* MnFe2Ga [Fm-3m]: HSE (remark: not the ground state) calculated bandgap 0.0 eV